Simulation summary

formula & system & functional & remark & energy to release H to an interstitial site 6.3 Å into amorphous In$_{3}$GaZn$_{2}$O$_{8}$, Fermi level at the VBM of amorphous In$_{3}$GaZn$_{2}$O$_{8}$ [eV] & E$_{bind}$ (> 0 if bound) relative to interstitial H 6.3 Å into amorphous In$_{3}$GaZn$_{2}$O$_{8}$, E$_{F}$ at mid-gap (a-In$_{3}$GaZn$_{2}$O$_{8}$) [eV] \\
\hline
near-interface N_O plus H in an a-HfO$_{2}$/a-In$_{3}$GaZn$_{2}$O$_{8}$ stack & 0.5 Å into the a-In$_{3}$GaZn$_{2}$O$_{8}$ from interface 1 & HSE06 hybrid DFT & one site in one model; includes a wider rearrangement of the stack; the passivant doesn't stay bonded at the defect; not checked against measurements & -0.55 & -0.55 \\